Calculated properties

formula  symmetry  system  observed  functional  remark  result
Sr2CuO2I2  -  sheet, -1% biaxial strain in its plane  -  PBEsol  -  work function Φ 6.26 eV
Si2GeSn  P-4m2  +1.5% biaxial strain parallel to (001), zero out-of-plane strain  -  HSE06  -  calculated minimum direct band gap 0.666 eV
VNbC2 (vanadium niobium carbide)  P-6m2  -  -  MACE-MPA-0 (machine-learned potential)  -  Voigt–Reuss–Hill shear modulus 162.5 GPa; Young's modulus (Voigt–Reuss–Hill average) 417.8 GPa; single-crystal elastic constant C11 524.0 GPa; single-crystal elastic constant C12 193.8 GPa; single-crystal elastic constant C13 235.4 GPa; single-crystal elastic constant C33 552.5 GPa
SnSi3 (tin silicide)  P-4m2  shear strain of +3.6% between the [100] and [001] directions  -  GFN1-xTB (tight binding)  -  E_strain 3.774 meV per atom; τ_shear 1.394 GPa
In2SbBi  P4mm  +2.4% biaxial strain in the (110) plane  -  PBE+D3(BJ)  -  mean in-plane stress (negative in compression) 1.345 GPa
AgLiSb2F12  R-3m  at 5 GPa  -  PBEsol  -  lattice parameter a 5.393 angstrom; unit-cell parameter c 29.50 angstrom; mass density 3.931 g/cm3; mean nearest-neighbour distance 1.918 angstrom; shortest bond length from F to its first coordination sphere 1.890 angstrom; maximum first-shell F–neighbour separation r_max 1.907 angstrom
Hf2Ti3O10  C2/m  -  -  PBEsol  -  volume per atom 9.8 A^3/atom
Ga3AlN4 (gallium aluminum nitride)  P3m1  ε = +1.6% along [0001], all other strain components zero  Al0.25Ga0.75N (alloy, amorphous): optical gap 4.1 eV (film, from transmission cutoff near 300 nm, UV-visible transmission)  GW (G0W0 from PBEsol)  -  calculated energy gap 3.41 eV
Cs3SbAsI9  P3m1  -  -  PBE  -  volume per atom 47.4 A^3/atom
YAl7N8 (yttrium aluminum nitride)  P4/mmm  3 GPa  -  HSE06@PBE  doubtful: the step to a band edge, which was taken from another method's bands, may not hold here  calculated minimum direct band gap 1.623 eV
LaFePtGe2 (lanthanum iron platinum germanide)  I-4m2  -  -  MACE-MPA-0 (machine-learned potential)  -  ΔHf -0.69 eV atom⁻¹
diantimony trisulfide (Sb2S3)  Pnma  ε = +1.5% along [010], all other strain components zero  unstrained Sb2S3 (Pnma): smallest direct gap 1.72 eV (single crystal, direct, optical absorption)  LDA  -  calculated minimum direct band gap 1.081 eV
Sm2VFeO6  P21/c  -  -  PBE+U  4f levels left out  calculated band gap on the k-point mesh, which may exceed the true gap (0 if below 0.1 eV) 1.42 eV
Al4Se3S  P3m1  -  -  HSE06@PBE  -  calculated energy gap 1.95 eV
BaSrHf2O6 (barium strontium hafnium oxide)  P4/mmm  -  -  PBEsol  -  lattice parameter a 5.847 angstrom; unit-cell parameter c 4.132 angstrom; mass density 7.969 g/cm3; mean nearest-neighbour distance 2.236 angstrom; shortest bond length from Sr to its first coordination sphere 2.905 angstrom; maximum first-shell Sr–neighbour separation r_max 2.923 angstrom
YGaAl4N6 (yttrium gallium aluminum nitride)  Cm  at the lattice parameters of ScGaAl4N6  -  PBE  doubtful  direction-averaged hole mass mh (harmonic mean) 2.540 m₀
normal spinel dimagnesium titanate  -  at the lattice parameters of Fe2TiO4  -  PBEsol  -  Voigt–Reuss–Hill shear modulus 81.91 GPa; Young's modulus (Voigt–Reuss–Hill average) 209.2 GPa; single-crystal elastic constant C11 247.6 GPa; single-crystal elastic constant C12 110.8 GPa; single-crystal elastic constant C44 92.40 GPa
wurtzite AlN  P63mc  -2.4% biaxial strain in the (0001) plane  unstrained AlN (P63mc): band gap 6.02 eV (298 K, direct)  GW (G0W0 from LDA)  -  calculated minimum direct band gap 6.464 eV
NiSi  P63/mmc  -  -  RPBE  -  near-Fermi-level density of states (DOS, window half-width ≈ 0.2 eV) 0.451 states/eV per atom; average band velocity magnitude at EF 7.057 10⁵ m/s
Si2CO6  C2  ε = +2% along [010], all other strain components zero  -  SevenNet-l3i5 (machine-learned potential)  -  E_strain 2.052 meV per atom; stress along the uniaxial loading direction (positive for tension) 3.084 GPa
intermetallic Nb2W5  C2/m  (010) in-plane biaxial strain of -1.5%  -  MACE-MPA-0 (machine-learned potential)  -  volume per atom 16.4 A^3/atom
SnSiGe2O8  P-1  +1% biaxial strain parallel to (001), zero out-of-plane strain  -  MS2  -  direction-averaged hole mass mh (harmonic mean) 1.400 m₀; E_strain 3.207 meV per atom; mean in-plane stress (negative in compression) 5.176 GPa
fluorite HfH2  Fm-3m  -  -  r²SCAN  doubtful: the cell is unstable against strain in DFT  single-crystal elastic constant C11 74.64 GPa; single-crystal elastic constant C12 200.0 GPa; single-crystal elastic constant C44 -68.14 GPa
W2Sn2S3Se5  P3m1  8 GPa  -  PBE+D3(BJ)  -  volume change -11.04 %